Computed values

| compound | space group | functional | remark | result |
|---|---|---|---|---|
| orthorhombic Y<sub>6</sub>NiRu<sub>5</sub> | Immm, orthorhombic | r2SCAN | - | mean Bader charge on yttrium atoms 1.50 e; mean Bader charge on nickel atoms -1.16 e; mean Bader charge on ruthenium atoms -1.57 e |
| hexagonal SrAuAl | P6<sub>3</sub>/mmc, hexagonal | r2SCAN | - | enthalpy of formation -0.62 eV/atom |
| hexagonal Y<sub>3</sub>NiPt<sub>2</sub>Zn<sub>3</sub> | P-62m, hexagonal | r2SCAN | - | real part of the dielectric function at 633 nm -0.15; imaginary relative permittivity (2nk) at 633 nm 14 |
| ScSI | Pmmn | r2SCAN+rVV10 | - | average volume per atom 29.5 Å3/atom |
| orthorhombic Sc<sub>2</sub>ZrCo | Cmcm, orthorhombic | r2SCAN | - | Zr–Co nearest-neighbor distance 2.50 Å; Sc–Co nearest-neighbor distance 2.63 Å |
| vacancy-ordered layered perovskite Cs<sub>3</sub>Bi<sub>2</sub>Br<sub>9</sub> | - | r2SCAN+rVV10 | - | Bi–Br nearest-neighbor distance 2.73 Å; Cs–Br nearest-neighbor distance 3.92 Å |
| tetragonal CaCuO<sub>2</sub> | P4/mmm, tetragonal | r2SCAN+U | - | mean Bader charge on calcium atoms 1.58 e; mean Bader charge on copper atoms 1.02 e; mean Bader charge on oxygen atoms -1.30 e |
| rhombohedral LaMgPdCu | R3m, rhombohedral | r2SCAN | - | width of the hyperbolic frequency range 0.00 eV; mean ε2 over 800–2500 nm (interband only, no Drude term) 27 |
| monoclinic Ac<sub>2</sub>FeRhO<sub>6</sub> | P2<sub>1</sub>/c, monoclinic | HSE06 | - | maximum absolute local magnetic moment on Fe (atomic-sphere integration) 3.98 Bohr magnetons |
| KTlSb2O4 | C2 | r2SCAN | - | energy separation ΔE to the next valence band 0.64 eV |
| monoclinic CaYCuTe<sub>3</sub> | P2<sub>1</sub>/m, monoclinic | r2SCAN+rVV10 | - | Cu–Te nearest-neighbor distance 2.67 Å; Y–Te nearest-neighbor distance 3.01 Å; Ca–Te nearest-neighbor distance 3.17 Å |
| La3Sn | Pm-3m | r2SCAN | metallic, and in good metals electrons carry most of the heat | electronic thermal conductivity at room temperature from the Wiedemann–Franz law (PBEsol) 9.3 W/(m K); B/G 1.65; longitudinal wave speed c<sub>L</sub> 3.27 km s⁻¹; shear wave velocity 1.89 km s⁻¹; Debye sound velocity v<sub>D</sub> 2.10 km s⁻¹; Θ<sub>D</sub> 197 K; minimum lattice thermal conductivity 0.39 W/(m K) |
| monoclinic SiS<sub>2</sub> | P2<sub>1</sub>/c, monoclinic | r2SCAN+rVV10 | - | compression modulus 19 GPa |
| rhombohedral As<sub>2</sub>SeS<sub>2</sub> | R-3m, rhombohedral | r2SCAN+rVV10 | - | effective mass of electrons 0.24 mₑ |
| BiSbP | P-1 | r2SCAN+rVV10 | - | R at λ = 450 nm 61 %; R at λ = 550 nm 61 %; R at λ = 633 nm 58 %; R at λ = 650 nm 58 % |
| YMgSb | I4/mmm | r2SCAN+rVV10 | - | L* value 68; CIELAB a* -2; CIE b* -5; CIELAB chroma 5 |
| tetragonal NpPt<sub>5</sub>Si | P4/mmm, tetragonal | r2SCAN | - | Np 6d orbital occupancy per atom 2.8; centroid of the occupied Np 6d PDOS (E<sub>F</sub> = 0) -4.22 eV; Np 5f orbital occupancy per atom 3.9; centroid of the occupied Np 5f PDOS (E<sub>F</sub> = 0) -1.70 eV; Pt 5d orbital occupancy per atom 8.9; centroid of the occupied Pt 5d PDOS (E<sub>F</sub> = 0) -3.89 eV |
| tetragonal Ba<sub>2</sub>Mg<sub>3</sub>In<sub>4</sub>Ga | P-4m2, tetragonal | r2SCAN | - | Ba-5d N(E<sub>F</sub>) per eV per Ba atom 0.49; In-5s N(E<sub>F</sub>) per eV per In atom 0.039; In-5p N(E<sub>F</sub>) per eV per In atom 0.51; Ga-4s N(E<sub>F</sub>) per eV per Ga atom 0.043; Ga-4p N(E<sub>F</sub>) per eV per Ga atom 0.19 |
| tetragonal Rb<sub>10</sub>Au<sub>4</sub>O<sub>3</sub> | I4/mmm, tetragonal | r2SCAN | - | Rb 4p orbital occupancy per atom 6.0; centre of gravity of the occupied Rb 4p states with respect to the top of the valence band -11.71 eV; Au 5d orbital occupancy per atom 10; centre of gravity of the occupied Au 5d states with respect to the top of the valence band -3.54 eV; O 2p orbital occupancy per atom 5.4; centre of gravity of the occupied O 2p states with respect to the top of the valence band -0.53 eV |
| rhombohedral Y<sub>3</sub>Co<sub>7</sub>Ga<sub>2</sub> | R-3m, rhombohedral | r2SCAN | - | average volume per atom 15.1 Å3/atom |
| triclinic InGeTaS<sub>5</sub> | P-1, triclinic | r2SCAN | - | mean Bader charge on indium atoms 0.73 e; mean Bader charge on germanium atoms 1.41 e; mean Bader charge on tantalum atoms 2.20 e; mean Bader charge on sulfur atoms -0.87 e |
| Ga5Al6 | C2/m | r2SCAN | - | ⟨V<sub>Bader</sub>⟩(Ga) 20.1 Å3; ⟨V<sub>Bader</sub>⟩(Al) 14.9 Å3 |
| monoclinic KBa<sub>2</sub>V<sub>2</sub>F<sub>11</sub> | C2/m, monoclinic | r2SCAN+U shifted to the HSE06 gap | - | refractive index in the long-wavelength limit 1.48; clamped-ion dielectric permittivity ε(∞) 2.18; refractive index at 589 nm 1.49; Δn(λ → ∞) 0.024; 589 nm birefringence 0.025; Abbe number (ν<sub>d</sub>) 77 |
| rhombohedral Ba<sub>3</sub>YInS<sub>6</sub> | R-3c, rhombohedral | r2SCAN+rVV10 | - | second-order elastic constant C<sub>11</sub> 94.5 GPa; second-order elastic constant C<sub>12</sub> 34.7 GPa; second-order elastic constant C<sub>13</sub> 28.6 GPa; second-order elastic constant C<sub>33</sub> 122 GPa; second-order elastic constant C<sub>44</sub> 27.6 GPa; second-order elastic constant C<sub>14</sub> 3.0 GPa |
| YTaCo4B4 | P4/mmm | r2SCAN | - | real part of the dielectric function at 633 nm 2.6; imaginary relative permittivity (2nk) at 633 nm 21 |
| orthorhombic Er<sub>3</sub>Pt<sub>2</sub>Ga<sub>9</sub> | Immm, orthorhombic | r2SCAN | metallic, and in good metals electrons carry most of the heat | B/G 1.71; longitudinal wave speed c<sub>L</sub> 4.24 km s⁻¹; shear wave velocity 2.43 km s⁻¹; Debye sound velocity v<sub>D</sub> 2.70 km s⁻¹; Θ<sub>D</sub> 307 K; minimum lattice thermal conductivity 0.74 W/(m K) |
| orthorhombic K<sub>2</sub>NaAlAs<sub>2</sub> | Ibam, orthorhombic | r2SCAN+rVV10 shifted to the HSE06 gap | - | refractive index in the long-wavelength limit 2.51; clamped-ion dielectric permittivity ε(∞) 6.29; refractive index at 589 nm 2.87; Δn(λ → ∞) 0.106; 589 nm birefringence 0.152; E<sub>onset</sub> (direct absorption, α = 1/μm) 2.22 eV |
| orthorhombic SiNCl | Pca2<sub>1</sub>, orthorhombic | r2SCAN+rVV10 | - | hole DOS mass m<sub>dh</sub> 3.9 mₑ; effective valence band density of states (300 K) 2e+20 cm⁻³; energy separation ΔE to the next valence band 0.12 eV |
| rhombohedral Y<sub>4</sub>MgAgAl<sub>2</sub> | R-3m, rhombohedral | r2SCAN | - | imaginary dielectric function ε<sub>2</sub> (interband only) at 3 eV 13; imaginary dielectric function ε<sub>2</sub> (interband only) at 5 eV 4.5 |
| monoclinic C<sub>2</sub>H<sub>8</sub>Cl<sub>3</sub>MnN | P2<sub>1</sub>/c, monoclinic | r2SCAN+rVV10 | - | maximum integrated spin magnetization within an atomic sphere 4.40 Bohr magnetons; E(best non-AM order) − E(best AM order) -0.1 meV per magnetic atom |
| tetragonal Fe<sub>2</sub>Ru<sub>4</sub>GaAl | P4/mmm, tetragonal | r2SCAN | - | g(E<sub>F</sub>) 0.62 per eV per atom |
| Na2HoYS4 | P2/m | r2SCAN | - | Ho–S nearest-neighbor distance 2.73 Å; Y–S nearest-neighbor distance 2.74 Å; Na–S nearest-neighbor distance 2.91 Å |